First-principles data

When CaMnRhP2 [I-4m2, no. 119] (under uniaxial strain of +1% in the [100] direction) is calculated with MACE-MPA-0 (machine-learned potential) (remark: without LO-TO splitting), the highest phonon wavenumber at q = 0 (without LO–TO splitting) is 321 1/cm.
We ran SevenNet-0 (machine-learned potential) on Cd2Fe3Si [R-3m, no. 166] and found that its formation enthalpy is 0.0 eV per atom.
When LaRuAs2 [R-3m, no. 166] is calculated with HSE (remark: doubtful: it includes the strain energy of another functional's geometry), the formation enthalpy is -1.0 eV per atom.
We ran PET-OMAD-S+D3(BJ) (machine-learned potential) on NS2O [P-1, no. 2] (at 8 GPa) and found that its cell volume per atom is 13 Å3/atom.
When RbCaIrH6 [F-43m, no. 216] is calculated with N12, the lowest optical phonon frequency at Γ (imaginary shown as negative) is 88.19 1/cm, the one-third of the trace of the high-frequency dielectric tensor is 3.675, the isotropically averaged refractive index n(λ → ∞) is 1.917 and the birefringence (ne − no) is 0.000.
We ran GGA-PBEsol on IrPt3Sn8 [Pm-3m, no. 221] and found that its K0 is 113 GPa.
We ran r²SCAN on Ti5In [P-62m] (remark: without LO-TO splitting) and found that its highest phonon wavenumber at q = 0 (without LO–TO splitting) is 258 1/cm.
Experimentally, C (P63/mmc) has a band gap of 0.0 eV (graphite, 0 K). We ran r2SCAN+rVV10 on graphite (C) [P63/mmc] (started as P63/mmc) and found that its computed energy band gap is 0.0 eV.